r2SCAN-D4//ωB97X-D3(BJ) run on gaseous GeHF, name: fluorogermylene (remark: this method's mean absolute error is over its lab check's limit) finished: vertical ionization energy = 9.80 eV
RPBE//rev-vdW-DF2 run on dissociation of adsorbed H2 into 2 H adatoms on Rh(111) at an acetylacetonate coverage of 2.5 nm⁻², 1.57 nm² cell, acac: acetylacetonate finished: activation barrier from the adsorbed reactant = 0.05 eV, reverse activation barrier from the separately adsorbed products = 0.66 eV, energy of the transition state relative to the gas-phase reactant = 0.02 eV
r2SCAN ΔSCF on r2SCAN+rVV10 geometries run on gaseous tert-butanethiol (tBuSH), C atom (bonded to 3 H and C; one of 3 alike), isolated molecule finished: core-level C 1s binding energy (from the vacuum level, calibrated to one measured line) = 290.59 eV, core-level C 1s binding-energy shift (relative to C bonded to 4 H in gaseous CH4) = -0.25 eV, initial-state part of the C 1s shift (relative to C bonded to 4 H in gaseous CH4) = 0.48 eV, final-state (screening) part of the C 1s shift (relative to C bonded to 4 H in gaseous CH4) = -0.73 eV
rev-vdW-DF2 run on Cr(CO)6 on H-covered Ru(0001) (θ_H = 1 ML, fcc hollows), coverage 0.99 per nm², intact (remark: not checked against measurements) finished: adsorption energy (negative if bound) = -0.34 eV
scalar-relativistic CCSD(T) run on hydrogen–aluminum neutral-atom pair in isolation, lowest electronic state found, relative to the separate atoms (remark: not checked against measurements) finished: interaction energy (0.05 Å apart) = 2741.1 eV, interaction energy (0.07 Å apart) = 1768.9 eV, interaction energy (0.1 Å apart) = 1072.4 eV, interaction energy (0.125 Å apart) = 762.0 eV, interaction energy (0.15 Å apart) = 563.9 eV, interaction energy (0.2 Å apart) = 335.3 eV
DFT (PBEsol) run on single Ru adatom on one layer of pseudomorphic Ti on Ta(110) (remark: the program warned about an electronic state; the added element's arrangement is assumed) finished: distance to the nearest Ti atom (at the easiest hop's saddle) = 2.24 Å, height above the clean surface's outermost atom (at the easiest hop's saddle) = 1.65 Å, Bader charge (at the easiest hop's saddle) = -1.18 e, magnitude of its Hirshfeld spin moment (at the easiest hop's saddle) = 0.00 μB
HSE06 ΔSCF on r2SCAN geometries run on amorphous Ga2O3, O atom (of those within 4 Å) whose 1s level changes most at an O vacancy (charge 0) (remark: not checked against measurements; a learned potential made the glass; some sites include a lasting rearrangement of the glass) finished: core-level O 1s binding-energy shift (relative to its element's mean in the defect-free film, mean over 17 sites) = 0.00 eV, core-level O 1s binding-energy shift (relative to its element's mean in the defect-free film, lowest of 17 sites) = -0.94 eV, core-level O 1s binding-energy shift (relative to its element's mean in the defect-free film, highest of 17 sites) = 0.75 eV, scatter (1σ) of the core-level O 1s binding-energy shift (over 17 sites) = 0.59 eV, core-level O 1s binding-energy shift (relative to its element's mean in the defect-free film, mean over the 12 sites where it's bonded to 3 Ga) = 0.03 eV, core-level O 1s binding-energy shift (relative to its element's mean in the defect-free film, mean over the 3 sites where it's bonded to 4 Ga) = 0.46 eV
PBEsol (partly with r2SCAN force constants) + T-matrix and Boltzmann transport run on baddeleyite-type HfO2, substitutional carbon on the oxygen site, threefold O site, charge +4, C relaxed off the site, like an interstitial beside a vacancy, no free-carrier scattering, 1e20 defects/cm³, averaged over directions (remark: the same calculation in r2SCAN missed its lab check on dopants that give free carriers; the defect's scattering is probably a little low; the host's anharmonic force constants fit less well than usual) finished: lattice thermal conductivity at 300 K (with only the defect's force-constant change) = 8.83 W/(m K)
a collision-limit estimate on r2SCAN-D4//PBE0-D3(BJ) run on gas-phase reaction SnCl(NH2)3 → Sn(NH2)3 + Cl (remark: not checked against measurements) finished: log10 of an upper bound on the high-pressure rate constant in s⁻¹ (200 °C) = -24.0, log10 of an upper bound on the high-pressure rate constant in s⁻¹ (300 °C) = -16.9, log10 of an upper bound on the high-pressure rate constant in s⁻¹ (400 °C) = -11.9
r2SCAN meta-GGA run on quartz (SiO2) (space group P3221, trigonal), defect pair of substitutional hafnium on the silicon site and a hydrogen interstitial, charge -1, C1 symmetry, atom: the defect's H, with 1 Si, 1 Hf and 1 O as neighbours finished: on-site force constant (stiffest axis, with all other atoms held) = 9.96 eV/Å², on-site force constant (middle axis, with all other atoms held) = 6.65 eV/Å², on-site force constant (softest axis, with all other atoms held) = 3.56 eV/Å², harmonic zero-point energy with H less that with D = 71 meV
r2SCAN-D4//ωB97X-D3(BJ) run on the gas-phase dissociative electron attachment e⁻ + Sb(vinyl)3 → Sb(vinyl)2⁻ + C2H3 (remark: not checked against measurements) finished: thermochemical threshold energy at 0 K = 1.06 eV
r2SCAN-D4//ωB97X-D3(BJ) run on polar dissociation of an isolated HCNH molecule to HCN⁺ and H⁻ by electron impact, parent molecule: iminomethyl radical (remark: not checked against measurements) finished: thermochemical threshold energy at 0 K = 13.70 eV
RPBE run on Rh adatom on Ir(100) (remark: the same calculation in r2SCAN+rVV10 missed its lab check on metal adatoms) finished: adsorption energy from the free atom (negative if bound) = -4.918 eV
DFT (PBEsol) run on NH2/H-terminated AlN(10-10) (one NH2 on each surface Al, one H on each surface N), band of the N-H stretch of weakly hydrogen-bonded NH bonded to Al and Si (one mode per cell) at the reacting site after the step N-H* + SiMe3(NMe2) → N-SiMe3* + HNMe2, 0.9 nm² cell (remark: the product may have lower forms) finished: harmonic wavenumber = 3254 cm-1
HSE06 hybrid DFT run on O-enriched Mo(110)/a-Al2O3/Mo(110) stack (+6.2 O/nm²), interface 1 (remark: one small model of the interface; this method failed its lab check) finished: electron barrier from the Fermi level to the oxide's CBM = 1.79 eV
ωB97M-V//PBE0-D3(BJ) run on gaseous ReBr4 (remark: a ground state's spin is unsure) finished: energy of the doublet relative to the quartet = 19.8 kJ/mol